Computed values

Crystal, System, Theory, Remark, Result
adsorbate-free Mo(110) surface, "ordered monolayer of the carboxylic acid C13H23F3O2 (R-COOH → RCOO* + ½ H2, R = 12,12,12-trifluorododecyl)", BEEF-vdW on rev-vdW-DF2 geometries, "not checked against measurements; a small difference, which magnifies errors; at one density or more, a carboxylate has bent over, and binds through its carbon too", differential reaction energy per molecule from 3.58 to 4.09 molecules/nm² (negative = favorable) -1.6 eV; differential reaction energy per molecule from 4.09 to 4.77 molecules/nm² (negative = favorable) -1.8 eV
bare Co(0001), "ordered monolayer of the phosphonic acid C11H25O4P (R-PO(OH)2 → RPO3H* + ½ H2, R = 11-hydroxyundecyl)", rev-vdW-DF2, "not checked against measurements; a small difference, which magnifies errors", differential reaction energy per molecule from 3.17 to 3.81 molecules/nm² (negative = favorable) -2.6 eV; differential reaction energy per molecule from 3.81 to 4.76 molecules/nm² (negative = favorable) -3.0 eV
Si(100)-(2×1) surface with one OH and one H per dimer and all OH groups aligned on one side of the row, "inhibitor layer of butanethiol (bound by BuSH + OH* → C4H9S* + H2O), 1.18 nm² surface unit cell", rev-vdW-DF2//r2SCAN+rVV10, r2SCAN+rVV10 missed its lab check on layers' densities and losses; this layer may not form, reaction energy per added molecule from 0 to 0.8 per nm² -0.25 eV; reaction energy per added molecule from 0.8 to 1.7 per nm² -0.26 eV; reaction energy per added molecule from 1.7 to 2.5 per nm² -0.12 eV; reaction energy per added molecule from 2.5 to 3.4 per nm² -0.14 eV
"methylated amorphous SiO2 (a model of SiOCH), with 2.8 Si-CH3 and 1.4 OH per nm²", "inhibitor layer of dichlorodimethylsilane (bound by SiMe2Cl2 + H* → SiC2H6Cl* + HCl), 1.45 nm² cell", r2SCAN+rVV10, this method missed its lab check on layers' densities and losses; another form might fill its gaps; one patch of a glass that a learned potential made; the slab may have a lower form; this layer may not form, reaction energy per added molecule from 0 to 0.7 per nm² -0.42 eV; reaction energy per added molecule from 0.7 to 1.4 per nm² 0.77 eV
bare (-111) surface of the monoclinic polymorph of HfO2, "ordered monolayer of the thiol C6H6S (R-SH → RS* + H*, R = phenyl, H* on a surface anion)", r2SCAN+rVV10 on rev-vdW-DF2 geometries, "not checked against measurements; a small difference, which magnifies errors; at one density or more, protons moved, so the layer isn't quite the equation's product", differential reaction energy per molecule from 2.29 to 4.58 molecules/nm² (negative = favorable) -0.7 eV
bare TiN(100), "inhibitor layer of chlorotrimethylsilane (bound by SiMe3Cl → SiC3H9* + Cl*), 1.78 nm² cell", optB88-vdW//r2SCAN+rVV10, r2SCAN+rVV10 missed its lab check on layers' densities and losses; its electronic state is in doubt, reaction energy per added molecule from 0 to 0.6 per nm² -0.90 eV; reaction energy per added molecule from 0.6 to 1.1 per nm² -0.88 eV; reaction energy per added molecule from 1.1 to 1.7 per nm² -0.74 eV; reaction energy per added molecule from 1.7 to 2.2 per nm² -0.50 eV; reaction energy per added molecule from 2.2 to 2.8 per nm² 1.71 eV
adsorbate-free Ru(0001) surface, "ordered monolayer of the thiol C10H5F17S (R-SH → RS* + ½ H2, R = 1H,1H,2H,2H-perfluorodecyl)", BEEF-vdW on rev-vdW-DF2 geometries, "not checked against measurements; a small difference, which magnifies errors", differential reaction energy per molecule from 2.27 to 2.65 molecules/nm² (negative = favorable) -3.5 eV; differential reaction energy per molecule from 2.65 to 3.17 molecules/nm² (negative = favorable) -1.8 eV
"TiO2 (anatase, (101) surface, no adsorbates)", "ordered monolayer of the phosphonic acid C4H11O3P (R-PO(OH)2 → RPO3H* + H*, R = butyl, H* on a surface anion)", optB88-vdW on rev-vdW-DF2 geometries, "not checked against measurements; a small difference, which magnifies errors", differential reaction energy per molecule from 2.58 to 3.45 molecules/nm² (negative = favorable) -2.4 eV
adsorbate-free Cu2O(111), "ordered monolayer of the phosphonic acid C11H26NO3P (R-PO(OH)2 → RPO3H* + H*, R = 11-aminoundecyl, H* on a surface anion)", optB88-vdW on rev-vdW-DF2 geometries, "not checked against measurements; a non-stoichiometric surface may be more stable; a small difference, which magnifies errors; at one density or more, not every molecule is bonded to the surface; at one density or more, protons moved, so the layer isn't quite the equation's product; at one density or more, includes a rearrangement of the surface", differential reaction energy per molecule from 3.23 to 4.84 molecules/nm² (negative = favorable) -3.1 eV
adsorbate-free Ag(111) surface, "ordered monolayer of the phosphonic acid C12H27O3P (R-PO(OH)2 → RPO3H* + ½ H2, R = dodecyl)", BEEF-vdW on rev-vdW-DF2 geometries, "not checked against measurements; a small difference, which magnifies errors", differential reaction energy per molecule from 3.47 to 3.97 molecules/nm² (negative = favorable) -0.5 eV; differential reaction energy per molecule from 3.97 to 4.63 molecules/nm² (negative = favorable) -1.0 eV
amorphous Al2O3 with 7.2 OH per nm², "inhibitor layer of hexamethyldisilazane (bound by SiMe3(NHSiMe3) + H* → SiC3H9* + SiC3H11N), 1.11 nm² cell", HSE06-D3(BJ)//r2SCAN+rVV10, r2SCAN+rVV10 missed its lab check on layers' densities and losses; one patch of a glass that a learned potential made; the slab has a lower form; this layer may not form, reaction energy per added molecule from 0 to 0.9 per nm² -0.97 eV; reaction energy per added molecule from 0.9 to 1.8 per nm² -1.02 eV; reaction energy per added molecule from 1.8 to 2.7 per nm² -0.83 eV; reaction energy per added molecule from 2.7 to 3.6 per nm² -0.14 eV
bare wurtzite ZnO(10-10), "ordered monolayer of the phosphonic acid C12H27O3P (R-PO(OH)2 → RPO3H* + H*, R = dodecyl, H* on a surface anion)", optB88-vdW on rev-vdW-DF2 geometries, "not checked against measurements; a small difference, which magnifies errors; at one density or more, a proton has passed between the heads, so the equation gives their average form; at one density or more, protons moved, so the layer isn't quite the equation's product", differential reaction energy per molecule from 2.98 to 3.98 molecules/nm² (negative = favorable) -4.0 eV